First-principles data

ωB97X-D3(BJ) gives gaseous YCl2Br⁻ (doublet, anion of: bromodichloroyttrium) an energy of zero-point vibrations of 0.064 eV. ωB97X-D3(BJ) predicts that gaseous SiMe2(OtBu)⁻ (singlet, anion of: (tert-butoxo)dimethylsilicon) has an energy of zero-point vibrations of 5.396 eV. ωB97X-D3(BJ) predicts that gaseous Ca(allyl)2⁻ (doublet, anion of: bis(allyl)calcium) has an energy of zero-point vibrations of 3.699 eV. ωB97X-D3(BJ) gives gaseous Ta(NtBu)⁺ (singlet, cation of: (tert-butylimido)tantalum) (remark: a ground state's spin is unsure) an energy of zero-point vibrations of 3.464 eV.